Relaxed structures from a DFT study of interstitial H near the interface of Hf0.5Zr0.5O2/SiO2 on Si(001)

They can include metastable forms and reference structures, such as a clean host or a free molecule. Learned potentials proposed many of the starting structures, and made any amorphous part.

A periodic cell (H5Hf17O130Si122Zr16, charge +1), relaxed in r2SCAN:
290
Lattice="10.8885 0 0 0 10.8885 0 1.0861 -0.355 38.0228" pbc="T T T"
O 2.855 2.743 0.118
O 8.323 8.122 0.18
Si 4.034 3.869 0.283
Si 9.462 9.282 0.268
Si 1.598 1.743 0.412
Si 2.011 7.065 0.39
Si 4.109 9.4 0.41
Si 7.209 6.981 0.498
Si 7.515 1.812 0.575
Si 9.186 3.591 0.597
Si 0.246 8.165 1.544
Si 2.834 0.065 1.607
Si 5.676 2.797 1.649
Si 8.488 0.033 1.717
Si 3.037 5.476 1.723
Si 5.639 8.209 1.736
Si 0.108 2.779 1.844
Si 8.319 5.397 1.794
Si 4.275 1.393 2.972
Si 9.79 6.809 2.997
Si 1.537 9.549 2.996
Si 7.037 9.586 3.044
Si 1.565 4.171 3.067
Si 4.351 6.82 3.127
Si 9.792 1.311 3.19
Si 6.933 4.119 3.154
Si 5.634 0.043 4.379
Si 8.355 2.722 4.436
Si 2.934 2.754 4.372
Si 0.221 5.506 4.438
Si 2.919 8.206 4.382
Si 8.409 8.182 4.366
Si 0.264 -0.034 4.491
Si 5.654 5.484 4.532
Si 1.613 1.39 5.787
Si 6.986 1.38 5.777
Si 4.257 4.098 5.797
Si 9.738 4.108 5.771
Si 1.574 6.863 5.779
Si 7.064 6.854 5.803
Si 9.74 9.515 5.791
Si 4.29 9.56 5.76
Si 8.367 0.015 7.109
Si 0.219 2.747 7.128
Si 5.642 2.748 7.134
Si 2.916 5.489 7.13
Si 5.667 8.209 7.134
Si 2.957 0.036 7.157
Si 8.399 5.468 7.161
Si 0.211 8.178 7.159
Si 4.32 1.399 8.521
Si 9.721 1.379 8.472
Si 1.567 4.134 8.489
Si 7.004 4.101 8.494
Si 4.298 6.828 8.488
Si 9.75 6.827 8.535
Si 1.574 9.548 8.496
Si 7.032 9.567 8.501
Si 11.061 0 9.828
Si 8.353 2.726 9.847
Si 2.96 2.804 9.835
Si 5.697 0.044 9.867
Si 5.652 5.465 9.857
Si 11.105 5.463 9.882
Si 2.954 8.199 9.854
Si 8.373 8.199 9.874
Si 1.567 1.4 11.075
Si 9.691 4.102 11.191
Si 1.59 6.841 11.219
Si 6.991 6.839 11.216
Si 4.354 9.557 11.195
Si 7.031 1.38 11.284
Si 4.32 4.126 11.271
Si 9.711 9.559 11.266
Si 2.968 0.105 12.406
Si 11.069 2.679 12.436
Si 2.969 5.536 12.608
Si 8.344 5.484 12.563
Si 5.68 8.203 12.627
Si 11.114 8.196 12.579
Si 8.334 -0.015 12.694
Si 5.68 2.749 12.654
Si 1.535 4.065 13.721
Si 1.67 9.626 13.757
Si 4.285 1.333 13.932
Si 9.791 1.347 13.93
Si 9.731 6.836 13.925
Si 7.019 4.147 14.018
Si 4.257 6.942 14.05
Si 6.999 9.508 14.147
Si 2.628 2.533 15.068
Si 10.936 5.21 15.072
Si 0.561 0.207 15.172
Si 8.734 3.001 15.175
Si 3.286 8.797 15.229
Si 5.099 10.424 15.245
Si 5.861 5.79 15.303
Si 8.233 7.874 15.439
O 1.571 1.412 15.624
O 9.845 4.112 15.7
O 7.062 6.789 15.79
H 0.829 5.844 16.16
O 3.062 3.326 16.427
O 8.16 2.227 16.507
H 5.375 -0.034 16.648
O 11.208 10.284 16.588
O 5.118 5.408 16.713
O 2.503 8.682 16.708
O 8.916 8.16 16.923
Si 1.296 9.394 17.545
O 6.432 3.532 17.947
Si 7.849 2.747 17.994
Si 2.559 3.404 17.956
O 10.002 5.973 17.997
O 1.038 4.015 18.056
Si 5.276 4.649 18.109
Si 9.779 7.572 18.165
O 11.228 8.283 18.238
O 9.185 3.541 18.503
O 2.615 1.945 18.629
O 3.79 4.242 18.645
Si 10.476 4.544 18.605
O 1.971 10.283 18.726
O 7.519 1.528 18.983
O 5.905 5.578 19.3
Si 2.03 0.779 19.559
O 8.977 7.841 19.591
O 11.393 1.241 19.93
O 6.612 10.17 20.055
O 10.716 4.776 20.193
Si 7.489 0.633 20.307
O 9.052 0.278 20.614
Si 6.267 5.198 20.815
O 2.887 0.625 20.923
Si 10.363 1.048 21.129
O 7.684 4.298 21.079
H 7.425 3.358 21.237
Si 9.163 8.017 21.189
Hf 5.986 8.827 21.327
O 5.215 4.14 21.46
O 6.413 6.633 21.518
O 6.993 1.438 21.629
O 10.351 8.922 21.647
O 3.257 5.779 21.712
O 10.047 2.466 21.942
Zr 9.919 4.533 21.908
O 9.219 6.543 21.947
O 4.155 8.244 21.926
O 7.842 8.591 22.05
O 2.797 3.163 22.245
O 1.552 7.697 22.208
Si 3.84 4.376 22.254
O 11.015 0.299 22.414
Si 3.022 7.202 22.432
O 5.442 10.299 22.6
Hf 3.129 1.052 22.834
O 11.404 4.88 23.18
Zr 0.679 9.226 23.189
O 2.587 9.974 23.328
Zr 7.618 6.684 23.404
Hf 6.575 0.901 23.564
O 4.884 1.964 23.617
O 1.589 1.812 23.832
O 6.503 5.032 23.828
O 3.849 4.609 23.905
O 8.918 4.895 23.948
Hf 10.439 1.538 24.05
O 8.417 1.974 24.013
O 3.364 7.214 24.097
O 5.899 7.636 24.088
Zr 4.45 9.23 24.183
Hf 1.879 3.815 24.285
O 11.504 7.809 24.75
O 10.633 10.613 24.82
Zr 10.457 6.007 24.885
O 8.788 7.469 24.856
O 6.262 10.183 24.92
Hf 5.062 5.937 25.026
O 3.727 0.341 25.12
Zr 7.537 3.631 25.07
O 10.986 3.13 25.315
O 6.593 1.699 25.566
O 1.432 5.468 25.57
Zr 4.564 2.212 25.825
O 5.611 4.041 25.942
O 2.72 3.017 25.989
Hf 2.192 7.325 26.091
O 3.739 8.778 26.096
O 6.751 6.264 26.339
O 3.815 6.051 26.569
O 8.633 9.745 26.601
O 9.788 5.976 26.721
Zr 6.824 10.625 26.823
O 1.462 0.79 26.916
Hf 8.314 7.593 26.88
O 1.283 9.12 26.944
Hf 10.536 10.434 26.88
O 8.016 3.745 26.965
Zr 3.024 10.474 26.992
O 9.936 1.474 27.095
Hf 0.927 2.725 27.256
O 4.744 0.852 27.407
O 6.529 8.773 27.625
Zr 6.508 4.92 27.944
O 1.943 6.891 28.126
O 9.965 7.918 28.134
O 7.302 1.128 28.236
O 10.391 3.921 28.291
O 4.922 3.613 28.433
O 2.248 3.76 28.41
Hf 8.885 2.494 28.476
Zr 3.37 5.463 28.578
O 8.011 6.19 28.623
Hf 9.94 5.849 28.888
O 5.232 6.378 28.924
O 10.612 10.335 28.949
O 2.772 9.719 28.972
Zr 0.834 8.505 29.084
Zr 5.626 1.869 29.283
O 0.91 1.863 29.416
O 7.304 3.469 29.47
Hf 5.785 8.313 29.478
O 5.435 10.459 29.718
O 3.739 1.494 29.95
O 11.097 6.909 30.213
Hf 2.352 2.942 30.302
O 9.259 1.879 30.36
O 2.946 5.066 30.463
O 7.391 8.189 30.466
Hf 3.637 10.358 30.609
Zr 10.89 0.484 30.694
O 9.54 4.693 30.814
O 4.421 8.46 30.968
O 0.888 9.355 30.994
O 5.829 2.53 31.321
Zr 7.913 3.254 31.51
O 1.975 0.866 31.675
O 1.033 3.686 31.716
Si 10.568 4.511 32.043
Si 7.715 8.403 32.037
O 3.475 3.338 32.177
O 7.069 4.964 32.153
O 2.399 7.206 32.342
O 9.177 7.841 32.292
Hf 11.168 7.86 32.263
O 9.876 0.123 32.397
O 7.47 9.955 32.387
Si 4.828 2.591 32.612
Zr 2.515 5.17 32.582
O 7.774 1.701 32.716
O 11.221 5.81 32.729
O 3.207 9.832 32.763
O 6.5 7.606 32.86
Si 8.392 0.248 33.03
O 4.287 1.09 32.96
Si 2.761 0.473 33.075
O 9.742 3.595 33.137
O 4.73 5.95 33.052
Hf 4.059 7.951 33.056
Si 6.378 5.953 33.198
O 5.442 3.319 33.931
O 11.196 8.736 34.026
O 1.934 0.78 34.388
O 2.434 5.221 34.531
O 8.231 0.066 34.644
O 7.194 5.837 34.598
Si 9.977 3.44 34.808
O 3.407 7.636 34.901
O 11.506 2.883 35.124
O 8.778 2.511 35.321
O 9.258 7.476 35.32
O 3.481 2.553 35.39
O 9.641 4.918 35.352
Si 1.954 1.96 35.519
Si 5.108 2.813 35.469
Si 10.747 8.159 35.464
O 6.188 1.582 35.614
Si 8.493 6.067 35.566
Si 2.438 6.481 35.554
Si 7.798 1.251 35.659
O 11.817 7 35.822
O 5.436 3.833 36.694
O 10.804 9.251 36.688
O 1.866 1.279 36.982
O 2.872 5.91 37.005
O 7.876 6 37.062
O 8.16 0.799 37.152
H 5.841 9.613 37.218
H 10.749 3.649 37.283
O 4.111 7.909 37.955

A periodic cell (H5Hf17O130Si122Zr16, charge +1), relaxed in r2SCAN:
290
Lattice="10.8885 0 0 0 10.8885 0 1.0861 -0.355 38.0228" pbc="T T T"
O 2.856 2.742 0.118
O 8.322 8.123 0.18
Si 4.034 3.868 0.284
Si 9.463 9.281 0.267
Si 1.598 1.743 0.41
Si 2.011 7.064 0.389
Si 4.108 9.4 0.413
Si 7.209 6.98 0.496
Si 7.515 1.811 0.572
Si 9.186 3.59 0.598
Si 0.245 8.163 1.545
Si 2.832 0.065 1.609
Si 5.676 2.794 1.649
Si 8.487 0.032 1.716
Si 3.035 5.474 1.724
Si 5.638 8.207 1.737
Si 0.108 2.777 1.845
Si 8.317 5.396 1.795
Si 4.274 1.392 2.974
Si 9.789 6.808 2.998
Si 1.534 9.547 2.998
Si 7.036 9.584 3.046
Si 1.563 4.169 3.069
Si 4.35 6.817 3.128
Si 9.79 1.31 3.191
Si 6.931 4.117 3.155
Si 5.631 0.041 4.382
Si 8.353 2.72 4.437
Si 2.932 2.752 4.376
Si 0.218 5.503 4.44
Si 2.916 8.203 4.384
Si 8.406 8.18 4.369
Si 0.261 -0.036 4.493
Si 5.651 5.48 4.534
Si 1.609 1.387 5.79
Si 6.983 1.378 5.78
Si 4.255 4.095 5.801
Si 9.735 4.106 5.774
Si 1.571 6.861 5.782
Si 7.061 6.851 5.806
Si 9.737 9.514 5.795
Si 4.287 9.558 5.763
Si 8.363 0.013 7.113
Si 0.215 2.744 7.132
Si 5.64 2.744 7.139
Si 2.912 5.486 7.134
Si 5.663 8.206 7.138
Si 2.953 0.032 7.162
Si 8.396 5.465 7.165
Si 0.207 8.175 7.164
Si 4.315 1.395 8.526
Si 9.717 1.377 8.477
Si 1.563 4.131 8.492
Si 7.002 4.098 8.501
Si 4.293 6.825 8.493
Si 9.746 6.824 8.54
Si 1.57 9.545 8.503
Si 7.027 9.564 8.504
Si 11.056 -0.001 9.834
Si 2.954 2.8 9.84
Si 5.692 0.039 9.872
Si 8.351 2.723 9.857
Si 5.647 5.461 9.863
Si 11.101 5.459 9.888
Si 2.948 8.193 9.861
Si 8.367 8.197 9.878
Si 1.561 1.399 11.082
Si 9.691 4.1 11.203
Si 1.583 6.834 11.228
Si 6.985 6.836 11.221
Si 4.349 9.55 11.202
Si 7.025 1.375 11.29
Si 4.315 4.122 11.277
Si 9.704 9.557 11.27
Si 2.963 0.1 12.41
Si 11.07 2.678 12.452
Si 2.965 5.528 12.617
Si 8.339 5.484 12.568
Si 5.674 8.195 12.636
Si 11.105 8.192 12.583
Si 8.326 -0.019 12.702
Si 5.673 2.743 12.661
Si 1.538 4.059 13.746
Si 1.662 9.622 13.757
Si 4.277 1.326 13.939
Si 9.78 1.346 13.938
Si 9.72 6.839 13.934
Si 7.013 4.145 14.018
Si 4.25 6.933 14.062
Si 6.989 9.502 14.156
Si 2.627 2.517 15.094
Si 10.933 5.218 15.076
Si 0.548 0.199 15.171
Si 8.729 3.008 15.18
Si 3.272 8.788 15.233
Si 5.852 5.776 15.316
Si 5.086 10.415 15.252
Si 8.217 7.869 15.455
O 1.56 1.399 15.635
O 9.842 4.119 15.697
O 7.048 6.78 15.806
H 0.822 5.864 16.16
O 8.151 2.256 16.52
O 3.083 3.267 16.471
O 11.186 10.266 16.579
H 5.363 -0.042 16.655
O 5.121 5.37 16.73
O 2.481 8.664 16.706
O 8.888 8.16 16.944
Si 1.275 9.382 17.54
Si 7.89 2.767 18.02
Si 2.556 3.391 17.989
O 6.467 3.545 18.026
O 1.062 4.063 18.041
O 9.993 5.975 17.989
Si 5.285 4.639 18.139
Si 9.76 7.567 18.178
O 11.205 8.283 18.248
O 9.239 3.539 18.508
Si 10.505 4.569 18.617
O 2.507 1.958 18.708
O 3.814 4.192 18.682
O 1.958 10.277 18.709
O 7.596 1.526 18.99
O 5.877 5.601 19.324
Si 1.927 0.746 19.584
O 8.964 7.802 19.616
O 11.245 1.103 19.914
O 6.543 10.272 20.088
O 10.769 4.811 20.196
Si 7.359 0.77 20.372
Si 6.485 5.275 20.769
O 8.853 0.392 20.921
O 2.77 0.6 20.956
O 7.878 4.557 21.036
Si 10.3 1.04 21.199
Si 9.222 8.047 21.201
Hf 6.018 8.868 21.327
H 5.859 3.114 21.526
O 5.401 4.039 21.477
O 6.383 6.683 21.533
O 10.439 8.979 21.517
O 6.662 1.64 21.573
O 3.51 5.779 21.686
Zr 9.822 4.531 21.837
O 4.187 8.291 21.941
O 10.125 2.487 21.987
O 7.884 8.622 22.035
O 9.352 6.645 22.07
O 2.887 3.153 22.163
O 1.617 7.635 22.171
Si 3.923 4.344 22.282
Si 3.102 7.186 22.41
O 11.003 0.288 22.452
O 5.471 10.319 22.615
Hf 3.119 1.048 22.848
Zr 0.718 9.2 23.133
O 11.369 4.866 23.183
O 2.594 9.962 23.327
Zr 7.634 6.693 23.384
Hf 6.568 0.934 23.582
O 4.877 2.003 23.634
O 1.594 1.852 23.794
O 6.487 5.045 23.811
O 3.864 4.588 23.911
O 8.403 1.963 23.972
O 8.895 4.906 23.957
Hf 10.443 1.545 24.066
O 3.401 7.193 24.081
O 5.926 7.657 24.102
Zr 4.471 9.23 24.176
Hf 1.852 3.852 24.269
O 11.524 7.826 24.707
Zr 10.455 6.034 24.825
O 8.781 7.488 24.85
O 10.658 10.616 24.828
O 6.257 10.21 24.927
Hf 5.081 5.959 25.034
O 3.721 0.361 25.103
Zr 7.537 3.651 25.058
O 10.995 3.123 25.323
O 1.426 5.484 25.548
O 6.589 1.72 25.559
Zr 4.553 2.238 25.841
O 5.618 4.059 25.941
O 2.71 3.031 25.983
Hf 2.19 7.327 26.08
O 3.74 8.779 26.076
O 6.755 6.269 26.337
O 3.81 6.056 26.562
O 8.631 9.749 26.599
O 9.809 5.998 26.689
Zr 6.822 10.626 26.831
O 1.469 0.79 26.92
Hf 8.327 7.595 26.867
O 1.288 9.116 26.934
Hf 10.537 10.43 26.869
O 8.022 3.75 26.953
Zr 3.027 10.474 26.976
O 9.937 1.471 27.088
Hf 0.936 2.725 27.252
O 4.745 0.849 27.4
O 6.526 8.776 27.62
Zr 6.517 4.918 27.941
O 1.937 6.887 28.114
O 9.974 7.93 28.124
O 7.305 1.134 28.232
O 10.397 3.925 28.276
O 4.927 3.6 28.412
O 2.255 3.764 28.408
Hf 8.892 2.5 28.465
Zr 3.371 5.468 28.571
O 8.029 6.187 28.608
Hf 9.959 5.858 28.862
O 5.239 6.375 28.916
O 10.623 10.339 28.947
O 2.783 9.716 28.957
Zr 0.842 8.512 29.078
Zr 5.631 1.869 29.283
O 0.916 1.87 29.414
O 7.308 3.473 29.462
Hf 5.787 8.313 29.473
O 5.439 10.461 29.715
O 3.744 1.496 29.946
O 11.101 6.917 30.204
O 9.264 1.882 30.349
Hf 2.359 2.946 30.301
O 2.956 5.071 30.458
O 7.394 8.188 30.459
Hf 3.637 10.358 30.601
Zr 10.896 0.489 30.688
O 9.549 4.695 30.803
O 4.422 8.46 30.961
O 0.907 9.361 30.99
O 5.834 2.537 31.317
Zr 7.922 3.261 31.502
O 1.983 0.872 31.672
O 1.041 3.693 31.712
Si 10.574 4.517 32.035
Si 7.72 8.408 32.029
O 7.076 4.969 32.148
O 3.482 3.344 32.174
O 2.405 7.212 32.34
O 9.183 7.85 32.285
Hf 11.174 7.867 32.257
O 9.881 0.126 32.39
O 7.474 9.961 32.377
Si 4.836 2.598 32.611
Zr 2.521 5.176 32.578
O 7.782 1.707 32.707
O 11.226 5.817 32.721
O 3.218 9.838 32.758
O 6.507 7.611 32.855
Si 8.397 0.252 33.022
O 4.296 1.098 32.961
O 4.736 5.955 33.048
Si 2.771 0.479 33.071
O 9.749 3.601 33.13
Hf 4.065 7.956 33.053
Si 6.385 5.957 33.193
O 5.448 3.327 33.93
O 11.2 8.738 34.023
O 1.941 0.783 34.384
O 2.439 5.224 34.527
O 8.233 0.07 34.636
O 7.199 5.841 34.594
Si 9.982 3.444 34.801
O 3.413 7.638 34.898
O 11.511 2.886 35.12
O 8.783 2.514 35.313
O 9.646 4.921 35.348
O 9.263 7.477 35.317
O 3.485 2.558 35.389
Si 1.959 1.963 35.516
Si 5.112 2.817 35.467
Si 10.752 8.161 35.46
O 6.193 1.587 35.61
Si 8.498 6.069 35.563
Si 2.443 6.484 35.551
Si 7.803 1.255 35.653
O 11.822 7.003 35.819
O 5.438 3.834 36.696
O 10.807 9.251 36.687
O 1.869 1.281 36.979
O 2.875 5.912 37.002
O 8.165 0.803 37.146
O 7.88 6.001 37.059
H 5.841 9.614 37.222
H 10.748 3.648 37.283
O 4.11 7.909 37.957

A periodic cell (H5Hf17O130Si122Zr16, charge +1), relaxed in r2SCAN:
290
Lattice="10.8885 0 0 0 10.8885 0 1.0861 -0.355 38.0228" pbc="T T T"
O 2.844 2.722 0.129
O 8.309 8.108 0.18
Si 4.023 3.846 0.304
Si 9.453 9.263 0.268
Si 1.585 1.724 0.418
Si 1.996 7.041 0.389
Si 4.091 9.379 0.422
Si 7.198 6.963 0.499
Si 7.503 1.792 0.572
Si 9.17 3.57 0.605
Si 0.228 8.137 1.548
Si 2.813 0.041 1.617
Si 8.469 0.01 1.718
Si 5.662 2.766 1.659
Si 3.014 5.453 1.732
Si 5.621 8.183 1.742
Si 8.297 5.375 1.801
Si 0.089 2.753 1.853
Si 4.254 1.367 2.983
Si 9.769 6.785 3.005
Si 1.514 9.522 3.005
Si 1.542 4.147 3.078
Si 4.329 6.796 3.136
Si 7.017 9.562 3.05
Si 9.767 1.287 3.199
Si 6.912 4.094 3.163
Si 5.609 0.014 4.39
Si 2.909 2.726 4.383
Si 8.329 2.696 4.449
Si 0.194 5.478 4.449
Si 2.894 8.179 4.394
Si 8.384 8.155 4.375
Si 5.627 5.454 4.541
Si 0.236 10.825 4.501
Si 1.585 1.361 5.797
Si 6.955 1.353 5.791
Si 4.229 4.069 5.809
Si 9.711 4.082 5.786
Si 1.546 6.835 5.792
Si 7.037 6.825 5.813
Si 4.263 9.533 5.774
Si 9.711 9.486 5.804
Si 8.335 -0.015 7.121
Si 11.078 2.715 7.141
Si 2.884 5.455 7.142
Si 5.638 8.178 7.146
Si 2.926 0.006 7.173
Si 5.606 2.716 7.153
Si 8.368 5.439 7.177
Si 11.068 8.146 7.176
Si 9.69 1.345 8.484
Si 4.278 1.37 8.547
Si 1.533 4.101 8.505
Si 6.973 4.068 8.509
Si 4.266 6.794 8.497
Si 1.541 9.518 8.513
Si 6.998 9.538 8.515
Si 9.716 6.797 8.557
Si 11.025 -0.033 9.847
Si 5.661 0.011 9.885
Si 8.321 2.687 9.862
Si 2.907 2.768 9.867
Si 5.616 5.432 9.868
Si 11.068 5.424 9.902
Si 2.919 8.159 9.864
Si 8.339 8.177 9.895
Si 1.504 1.368 11.119
Si 9.657 4.056 11.214
Si 1.551 6.806 11.233
Si 6.954 6.81 11.224
Si 4.313 9.518 11.206
Si 7.004 1.341 11.303
Si 4.281 4.096 11.284
Si 9.677 9.535 11.297
Si 2.919 0.054 12.418
Si 10.993 2.628 12.506
Si 2.927 5.501 12.623
Si 8.31 5.452 12.561
Si 5.643 8.168 12.639
Si 11.077 8.158 12.601
Si 8.301 -0.042 12.74
Si 5.647 2.715 12.655
Si 1.499 4.021 13.739
Si 1.62 9.59 13.79
Si 4.258 1.281 13.915
Si 9.695 6.785 13.938
Si 6.979 4.128 14.008
Si 9.7 1.321 14.056
Si 4.213 6.917 14.059
Si 6.971 9.454 14.169
Si 2.612 2.474 15.052
Si 10.913 5.172 15.094
Si 0.518 0.165 15.224
Si 3.264 8.78 15.247
Si 5.077 10.393 15.248
Si 8.637 3.03 15.28
Si 5.809 5.749 15.297
Si 8.198 7.802 15.466
O 1.544 1.372 15.622
O 9.814 4.095 15.745
O 7.008 6.736 15.825
H 0.832 5.821 16.152
O 3.096 3.224 16.412
H 5.343 -0.05 16.648
O 7.945 2.481 16.668
O 5.034 5.306 16.669
O 2.531 8.689 16.748
O 11.217 10.262 16.658
O 8.915 8.061 16.938
Si 1.303 9.348 17.597
Si 2.594 3.245 17.941
O 1.071 3.856 18.03
O 10.059 5.873 17.956
Si 7.797 2.977 18.194
Si 5.165 4.806 18.179
Si 9.814 7.465 18.154
O 11.256 8.183 18.212
O 6.594 4.057 18.341
O 2.706 1.775 18.587
Si 10.577 4.49 18.631
O 9.267 3.497 18.688
O 3.796 4.076 18.658
O 1.926 10.185 18.844
O 7.295 1.762 19.126
O 5.199 6.019 19.274
Si 2.087 0.71 19.617
O 9.057 7.702 19.6
O 0.632 1.338 19.99
O 6.665 10.245 20.021
O 10.926 4.831 20.172
O 9.15 0.409 20.336
Si 7.551 0.704 20.3
Si 5.032 5.833 20.855
O 2.922 0.554 20.999
Si 10.388 1.108 21.083
Si 9.302 8.032 21.163
H 7.245 4.21 21.443
O 5.287 4.31 21.432
Hf 6.037 9.014 21.383
O 7.95 4.866 21.518
O 3.547 6.112 21.468
O 6.111 6.881 21.454
O 10.433 9.064 21.472
O 7.238 1.26 21.781
Zr 9.974 4.559 21.814
O 10.042 2.497 21.935
O 7.903 8.537 21.948
O 4.144 8.537 22.034
O 9.535 6.687 22.105
O 1.581 7.749 22.18
O 2.942 3.135 22.308
O 10.943 0.336 22.403
Si 3.081 7.358 22.392
O 5.356 10.511 22.648
Si 4.409 3.707 22.652
Hf 3.175 1.02 22.913
Zr 7.621 6.527 23.097
Zr 11.543 9.277 23.141
O 11.441 4.901 23.161
O 5.06 2.309 23.25
O 2.529 10.021 23.494
Hf 6.603 0.971 23.643
O 1.594 1.847 23.793
O 6.481 5.02 23.848
O 3.942 4.656 23.914
Hf 10.452 1.6 24.016
O 8.956 4.821 23.968
O 5.936 7.669 24.023
O 8.427 1.984 24.142
O 3.378 7.249 24.057
Hf 1.933 3.871 24.204
Zr 4.529 9.259 24.16
O 8.668 7.351 24.743
O 11.45 7.873 24.69
O 10.629 -0.215 24.802
Zr 10.436 6.042 24.767
O 6.401 10.201 24.888
O 3.93 0.573 25.045
Hf 5.111 6.048 25.04
Zr 7.58 3.687 25.079
O 11.044 3.17 25.296
O 1.437 5.538 25.501
O 6.456 1.832 25.55
O 2.756 3.094 25.946
O 5.645 4.182 26.016
Hf 2.158 7.381 25.993
O 3.747 8.838 26.027
Zr 4.612 2.419 26.285
O 6.715 6.331 26.4
O 3.79 6.138 26.548
O 8.66 9.72 26.579
O 9.808 6.031 26.657
Hf 8.338 7.569 26.768
Hf 10.537 10.48 26.836
Zr 6.831 10.604 26.825
O 1.514 0.848 26.878
O 1.28 9.169 26.89
Zr 3.052 10.51 26.922
O 8.036 3.762 26.99
O 9.983 1.523 27.091
Hf 0.955 2.78 27.191
O 4.82 0.678 27.492
O 6.495 8.807 27.642
Zr 6.518 4.901 27.955
O 1.864 6.93 28.061
O 9.963 7.936 28.123
O 7.392 1.09 28.23
O 5.041 3.271 28.233
O 10.442 3.965 28.265
O 2.346 3.773 28.366
Hf 8.929 2.53 28.477
Zr 3.268 5.579 28.535
O 8.027 6.165 28.596
Hf 9.963 5.897 28.845
O 5.201 6.312 28.923
O 2.816 9.728 28.884
O 10.629 10.378 28.93
Zr 11.706 8.555 29.041
Zr 5.729 1.685 29.396
O 0.955 1.9 29.412
O 7.316 3.446 29.495
Hf 5.775 8.274 29.475
O 5.472 10.445 29.845
O 3.771 1.472 29.96
O 11.115 6.955 30.193
Hf 2.406 2.961 30.279
O 9.305 1.904 30.359
O 2.959 5.091 30.428
O 7.374 8.15 30.465
Hf 3.582 10.334 30.589
Zr 10.924 0.524 30.677
O 9.567 4.709 30.795
O 4.375 8.426 30.925
O 0.98 9.389 30.959
O 5.858 2.527 31.354
Zr 7.949 3.284 31.515
O 2.008 0.881 31.679
O 1.07 3.706 31.692
Si 10.601 4.528 32.019
Si 7.733 8.408 32.023
O 7.087 4.987 32.144
O 3.512 3.366 32.154
Hf 11.199 7.888 32.233
O 2.413 7.228 32.347
O 9.203 7.861 32.26
O 7.503 9.968 32.349
O 9.914 0.116 32.376
Si 4.848 2.615 32.635
Zr 2.538 5.19 32.563
O 7.826 1.709 32.696
O 11.247 5.835 32.699
O 3.248 9.852 32.756
O 6.519 7.627 32.868
Si 8.429 0.25 33.009
O 4.303 1.129 33.016
O 4.747 5.968 33.034
Si 2.792 0.492 33.082
O 9.779 3.614 33.121
Hf 4.077 7.965 33.056
Si 6.393 5.969 33.194
O 5.45 3.358 33.95
O 11.202 8.737 34.013
O 1.945 0.779 34.388
O 2.452 5.222 34.51
O 8.249 0.067 34.622
O 7.202 5.841 34.595
Si 9.997 3.446 34.796
O 3.425 7.632 34.895
O 11.523 2.888 35.121
O 8.798 2.51 35.295
O 9.652 4.92 35.345
O 9.266 7.473 35.31
O 3.491 2.555 35.401
Si 1.965 1.958 35.523
Si 5.118 2.817 35.479
Si 2.449 6.476 35.543
Si 10.755 8.156 35.45
Si 7.815 1.253 35.639
O 6.205 1.589 35.595
Si 8.502 6.065 35.563
O 11.828 6.997 35.799
O 5.44 3.819 36.719
O 10.806 9.233 36.688
O 1.863 1.271 36.981
O 2.869 5.897 36.994
O 8.17 0.8 37.133
O 7.88 5.989 37.056
H 5.824 9.596 37.232
H 10.73 3.626 37.288
O 4.094 7.889 37.961
